Calculated properties

Within optB88-vdW//rev-vdW-DF2, the reaction Ir(C2H4)2(acac)* → Ir(C2H4)2* + acac* on Ir(111) precovered with 5.6 CO per nm² (1.61 nm² cell, acac: acetylacetonate) (remark: the same calculation in rev-vdW-DF2 missed its lab check on clean surfaces' barriers; DFT didn't follow the whole path; it binds differently on the clean surface) is found to have a ΔE_TS relative to the clean surface (gas-phase reference for both) of 1.01 eV. the reaction CH₃NH* → CH₃* + NH* on Mo/Si-terminated tetragonal MoSi₂(110) was studied in optB88-vdW//rev-vdW-DF2 (remark: the same calculation in rev-vdW-DF2 missed its lab check), where its activation barrier relative to the adsorbed reactant equals 1.59 eV. a Ge•(Si₂Ge) dangling bond near the relaxed Si₀.₅Ge₀.₅(001)/SiO₂ boundary (0.5 Å into the Si0.5Ge0.5 from interface 2, total charge 0, reaction: Ge• + H2O → Ge-OH + H) was studied in r²SCAN (remark: one path at one site in one model; the released atom ends up bonded, not free; only H's modes are counted; not checked against measurements), where its zero-point energy contribution to the forward reaction barrier for hydrogen (¹H) equals -0.204 eV, its zero-point vibrational energy (ZPVE) correction to the forward barrier height, deuterium case equals -0.145 eV, its ΔE_ZPE,rev (H) equals -0.087 eV, its ZPE correction to the reverse activation energy (D) equals -0.062 eV, its change in reaction energy due to zero-point energy, for hydrogen equals -0.117 eV and its ΔZPE of reaction for D equals -0.083 eV. β-Ga2O3 (C2/m) with Ta on 8.33% of the Ga sites (3.2×10²¹ cm⁻³) (periodic array of neutral dopants, site beside 6 O, at the undoped r2SCAN lattice, site symmetry m, no spin-orbit coupling) was studied in r²SCAN (remark: not checked against measurements; dopant states pin the Fermi level, so the carrier count is an estimate), where its average energy of the third-lowest majority-spin Ta-d-derived state in the conduction band, referenced to the valence band maximum equals 5.13 eV, its bottom of the third-lowest majority-spin Ta d level in the conduction band (above the valence band edge) equals 5.08 eV, its top of the third-lowest majority-spin Ta d level in the conduction band (above the valence band edge) equals 5.31 eV, its occupation of the third-lowest majority-spin Ta d level in the CB equals 0.0 % and its share on Ta of the third-lowest majority-spin Ta d level in the conduction band equals 72 %. The reaction N-SiH(NMe2)2* + NH2 → N-SiH(NMe2)(NMeCH2)* + NH3 (hydrogen abstraction by a radical; following N-H* + SiH(NMe2)3 → N-SiH(NMe2)2* + HNMe2; the grafted Si is bonded to one NH of the surface) on NH₂/NH-terminated β-Si₃N₄(0001) (6.0 and 6.0 nm⁻², respectively) (calculated in a cell of 1.50 square nanometers) was studied in rev-vdW-DF2//r2SCAN+rVV10 (remark: not checked against measurements; no other adsorption site was searched), where its adsorption energy E_ads of the reactant (negative = exothermic) equals -0.27 eV. A C atom (in C5H8O2; bonded to 3 H and C; one of 2 alike) of reacted acetylacetone (enol) (turned into C6H11O2 (with CH3 from the slab, on Si)) on amorphous SiO₂ (OSiMe3: 2.1 nm⁻², OH: 2.1 nm⁻²) (coverage 0.69 × 10¹⁴ cm⁻²) was studied in r2SCAN ΔSCF on r2SCAN+rVV10 geometries (remark: its lab check passed, but had no case like this; one small patch, and a learned potential made the glass; the surface is metastable, as it has a lower form; other products may be lower), where its binding energy E_b of the carbon 1s level with respect to the vacuum level of the surface without adsorbates (calibrated to one measured line) equals 289.45 eV. The reaction O-H* + O-Ta(NtBu)(NEt2)2* → (O)2Ta(NtBu)(NEt2)* + HNEt2 (later ligand exchange; following O-H* + Ta(NtBu)(NEt2)3 → O-Ta(NtBu)(NEt2)2* + HNEt2; the grafted Ta is bonded to one O and one OH of the surface) on hydroxylated (0001) surface of hexagonal La₂O₃ with 10.0 OH groups per nm² (cell cross-section 1.20 nm² parallel to the surface) was studied in r2SCAN+rVV10 (remark: not checked against measurements; may be largely strain; other bonds change too), where its reaction energy to the separated products equals 1.19 eV, its surface reaction energy excluding product desorption equals 0.13 eV and its ΔE_des of the gaseous product equals 1.06 eV. the reaction CuI* + Al* → AlI* + Cu* on Al/Cu-terminated η2-CuAl(001) (axes b < c < a) was studied in rev-vdW-DF2 (remark: this method missed its lab check), where its reaction barrier referenced to the separately adsorbed reactants equals 0.61 eV. Within r2SCAN+rVV10, the removal of one surface atom as GaCl2(g) on GaAs(110) + 13.3 Cl/nm² (adsorbed on the bare surface) (simulation cell with a 1.35 nm² cross-section parallel to the surface) (remark: not checked against measurements; a rebuilt layer, which a real surface needn't reach; an upper bound) is found to have an energy of removal at the most favourable site found, using surface ligands where any are needed of 2.97 eV. Within r²SCAN, a Pt-on-Zr substitution in Pb₂ZrTiO₆ [R3m, rhombohedral] (remark: this charge state isn't settled) is found to have a d_NN(Pt–O) at q = +5 of 1.92 angstrom and an off-center distance of the Pt dopant, charge state +5 of 0.24 angstrom. Within rev-vdW-DF2 on r2SCAN+rVV10 geometries, the reaction Si-O + NH3 → Si-NH2 + H-O of one molecule with one Si-O bond in HfSiO₄ (amorphous) (representative scissile bond of 1.62 Å, attacked Si center 4-fold coordinated by O, departing O 2-fold by Si with a bond angle of 138°) (remark: not checked against measurements; a learned potential made the glass; other bonds change too; the search is unsure in glasses with a metal) is found to have a ΔE(free molecule + empty glass → pre-reaction complex) of -0.01 eV. The reaction GeH4(g) + H* → GeH3* + H2(g) (exchange with a surface group; the molecule's H atom bonds to the surface group's H atom, and the rest of the molecule stays on the surface) at a surface N adatom on AlN(0001) 2×2 (N adatoms, H-covered) (cell cross-section 1.00 nm² parallel to the surface) was studied in HSE06-D3(BJ)//r2SCAN+rVV10 (remark: not checked against measurements; the product isn't quite the equation's), where its energy of reaction from isolated reactants to adsorbed products, before any product desorbs equals 2.20 eV. A Bi-on-Zn substitution in zinc-blende ZnSe was studied in HSE (remark: spin-orbit coupling matters here, and is left out; the host's gap may be too narrow), where its charge-state transition level (+/0) referenced to the VBM equals 2.05 eV and its charge-state transition level (+/0) under the CBM equals 0.37 eV. gaseous Sn(tBu)(NMe2)3 (name: (tert-butyl)tris(dimethylamido)tin) was studied in binary-encounter-Bethe (BEB) theory on G0W0 levels//ωB97X-D3(BJ) (remark: this method missed its lab check), where its σ_max (total electron-impact ionization) equals 42.7 Å². Within r2SCAN+rVV10//rev-vdW-DF2, SiH₃ adsorbed on Si-terminated Mo₃Si(110) with 17.7 × 10¹⁴ atoms/cm² of predeposited Si (1.35 nm² of surface per periodic cell) (remark: the same calculation in rev-vdW-DF2 missed its lab check on clean surfaces; the search may have missed a lower arrangement of the layer) is found to have an energy of formation from SiH₄(g) and H₂(g) of -0.65 eV and a coverage-induced change in adsorption energy from the clean surface (positive if weaker) of 0.67 eV. Within r2SCAN+rVV10, the band of the rock of CH3 bonded to Si (mixed with the antisymmetric Si-C stretch of CH3 bonded to Si; the lower in wavenumber of 2 such; 2 modes per cell) at the reacting site after the step Si-H* + SiMe3(NMe2) → Si-SiMe3* + HNMe2 on H-terminated Si(111) (one H per surface Si atom) (cell covering 1.2 square nanometres) (remark: the product may have lower forms) is found to have a mean harmonic wavenumber weighted by IR intensity of 745 cm^-1.